1. RhPtAl2 (space group P4/mmm), -2.25% biaxial strain in the (001) plane: PET-MAD-S 1.6 (machine-learned potential) strain energy 4.518 meV per atom, average in-plane normal stress (+ tensile, − compressive) -0.369 GPa
2. CrBr3, sheet, +1.5% biaxial strain in its plane: MACE-MPA-0 (machine-learned potential) strain energy 2.753 meV per atom, mean normal membrane stress (tension positive) 0.624 N/m
3. Sn4C3Ge (space group R3m), +2.4% biaxial strain in the (0001) plane: r2SCAN+rVV10 (remark: doubtful) strain energy 13.40 meV per atom
4. Al5InAs3P3 (space group P1), +3.6% uniaxial strain along [100], other dimensions held: GFN1-xTB (tight binding) strain energy 9.190 meV per atom, σ (uniaxial, tension positive) 3.648 GPa